First-principles data

Q: What does r2SCAN give for the (100) surface plane of Zn₃Ni₇ in C2/m, monoclinic (12.4 Å slab) (remark: doubtful)?
A: The γ_surf is 1.97 J/m².

Task: estimate the r2SCAN result for Al₂In₂BAs₂P₃ in Cm, monoclinic.
Answer: atomic volume 21.2 Å³/atom

Q: What does HSE06 give for the (111) surface plane of thallium hexachloroplatinate in Fm3̄m, cubic (22.4 Å slab)?
A: The theoretical minimum direct energy gap is 3.046 eV.

Task: estimate the SevenNet-l3i5 (machine-learned potential) result for ordered Nb₃Se₀.₇₅S₀.₂₅ in Fm3̄, cubic.
Answer: heat of formation -0.26 eV per atom

Task: estimate the TASK result for MoHfO₄ in I4₁/amd, tetragonal.
Answer: largest single-site spin moment (m_max) 1.920 μB

Q: What does HSE06 give for the (010) surface plane of MoTi₃C₄ in C2/m, monoclinic (6.1 Å slab) (remark: doubtful: it includes the strain energy of another functional's geometry)?
A: The γ_surf is 3.56 J/m².

Q: What does PBEsol give for the (111) surface plane of Ga₆NiLa₂ in Fm3̄m, cubic (10.2 Å slab)?
A: The γ_surf is 1.25 J/m².

Q: What does PBEsol give for CuSc₆TeSe in P6̄, hexagonal?
A: The bulk modulus is 81 GPa.

Task: estimate the HSE06 result for a neutral phosphorus interstitial in ZrY₂P₃ in I4/mmm, tetragonal (30-site supercell).
Answer: D(E) averaged from about 0.4 eV below to about 0.4 eV above E_F 0.191 states/eV per atom

Task: estimate the r2SCAN result for substitutional nitrogen on the oxygen site (next to 2 Mg and 2 V) in V₂MgO₄ in Imma, orthorhombic (1 out of 16).
Answer: D(E) averaged from about 0.4 eV below to about 0.4 eV above E_F 0.299 states/eV per atom, spin polarisation near the Fermi level 99.95 %, M_tot per cell 15 μB and largest single-site spin moment (m_max) 1.807 μB

Q: What does PBEsol give for substitutional titanium on the bismuth site in BiLuO₃ in Pnma, orthorhombic (x_Ti = 12.5%)?
A: The M_tot per cell is 1 μB and the largest single-site spin moment (m_max) is 0.148 μB.

Task: estimate the r2SCAN result for the (101) surface plane of NiIr₂Sc₃ in P4/mmm, tetragonal (9.0 Å slab).
Answer: average nearest-neighbor distance 2.625 Å, vertical distance between the film's topmost and bottommost nuclei 7.785 Å and minimum atomic pair distance r_min 2.517 Å

Q: What does HSE06 give for the (101̄0) surface plane of Cu₂V in P6/mmm, hexagonal (10.7 Å slab)?
A: The theoretical E_g is 0.00 eV.

Task: estimate the SevenNet-0 (machine-learned potential) result for a neutral antimony-on-scandium antisite defect in ScK₂SbTe₄ in P2/m, monoclinic (32 atoms per supercell, pure elements as reference).
Answer: formation energy 2.95 eV

Q: What does r²SCAN+D3(BJ) give for a neutral F interstitial in W2V2S5Se3 in P3m1 (36-atom cell, from the pure elements)?
A: The formation energy is -1.58 eV.

Q: What does r2SCAN give for Sc substituting for Zr in ZrGe2O6 in C2/c (1 in 4) (remark: doubtful: the cell may not be fully relaxed)?
A: The cell parameter a is 10.28 Å, the cell length b is 9.305 Å, the unit-cell parameter c is 5.656 Å, the average bond length at the dopant site (6 nearest neighbors) is 2.107 Å and the relative change in volume per atom is -0.211 %.

Task: estimate the LDA result for the (100) surface of YRh2B2C in I4/mmm (7.5 Å film).
Answer: vacuum work function 4.69 eV

Q: What does r²SCAN+SOC give for a neutral arsenic interstitial in Al₂Ga₆N₅As₃ in P1, triclinic (32-site supercell)?
A: The D(E) averaged from about 0.4 eV below to about 0.4 eV above E_F is 0.082 states/eV per atom.

Task: estimate the r2SCAN result for substitutional niobium on the vanadium site in W₃V₂N₅ in P6̄m2, hexagonal (1 out of 8) (remark: doubtful: the cells may differ in a second way, such as a distortion that only some of them made, so their differences needn't come from the stated change).
Answer: D(E) averaged from about 0.4 eV below to about 0.4 eV above E_F 0.357 states/eV per atom

Task: estimate the r²SCAN+D3(BJ)-ATM result for the (100) surface plane of AlZn₂NO₂ in Cmc2₁, orthorhombic (4.7 Å slab).
Answer: CBM depth below vacuum 3.06 eV

Task: estimate the LDA result for substitutional indium on the tin site (next to 1 Bi and 5 Sb) in BiSn₅Sb₄ in Fmmm, orthorhombic (1 out of 15).
Answer: D(E) averaged from about 0.4 eV below to about 0.4 eV above E_F 0.524 states/eV per atom

Task: estimate the r2SCAN result for a neutral nickel-site vacancy in NiRu₂Mo₃ in P6̄m2, hexagonal (54 atoms per supercell, pure elements as reference).
Answer: formation energy 1.88 eV

Task: estimate the v2-sregTM result for the (100) surface of Hf4GeSi in I422 (13.1 Å film).
Answer: vacuum work function 3.10 eV

Q: What does mBEEF give for the (100) surface plane of AlScGe in Cmcm, orthorhombic (5.9 Å slab) (remark: doubtful: it includes the strain energy of another functional's geometry)?
A: The γ_surf is 1.31 J/m².

Q: What does HSE06 give for the (100) surface of BaSn2Te3 in C2/c (14.0 Å film)?
A: The γ_surf is 0.20 J/m².

Q: What does r2SCAN give for Sn substituting for Sb (10-fold site) in Ni5Sb2 in P-1 (1 in 8)?
A: The cell parameter a is 5.392 Å, the cell length b is 6.080 Å, the unit-cell parameter c is 6.959 Å, the average bond length at the dopant site (10 nearest neighbors) is 2.608 Å and the relative change in volume per atom is -0.093 %.

Q: What does r2SCAN give for a neutral Mo-on-W antisite in WMoRu6 in P-3m1 (48-atom cell)?
A: The D(E) averaged from about 0.4 eV below to about 0.4 eV above E_F is 0.974 states/eV per atom.

Task: estimate the TM result for a neutral selenium-site vacancy (4-fold site) in a sheet of hafnium triselenide (32-site supercell) (remark: doubtful).
Answer: vacuum work function 5.29 eV

Task: estimate the HSE03 result for substitutional cobalt on the manganese site in Ni₃Mn in P6₃/mmc, hexagonal (1 out of 6) (remark: doubtful: the cells may be in different spin or electronic states, so their differences needn't come from the stated change).
Answer: D(E) averaged from about 0.4 eV below to about 0.4 eV above E_F 0.315 states/eV per atom, spin polarisation near the Fermi level -35.73 %, M_tot per cell 36.77 μB and largest single-site spin moment (m_max) 4.046 μB

Q: What does SOGGA give for a neutral zirconium-site vacancy (site 1 of 7) in Zr₇C₃N₄ in Cm, monoclinic (42 atoms per supercell, pure elements as reference) (remark: doubtful: it includes the strain energy of another functional's geometry)?
A: The formation energy is 6.84 eV.

Q: What does HSE06 give for the (112̄0) surface plane of ZnPtBa in P6₃/mmc, hexagonal (4.4 Å slab) (remark: doubtful)?
A: The D(E) averaged from about 0.2 eV below to about 0.2 eV above E_F is 0.451 states/eV per atom.

Q: What does HSE06 give for the (101) surface plane of ScYAs in P4/nmm, tetragonal (14.4 Å slab) (remark: doubtful: it includes the strain energy of another functional's geometry)?
A: The γ_surf is 1.63 J/m².